DFT-LDA gives ordered ScAl0.5In0.5Te3 (space group #8) (remark: doubtful: it includes the strain energy of another functional's geometry) a ΔE_f of -0.74 eV/atom.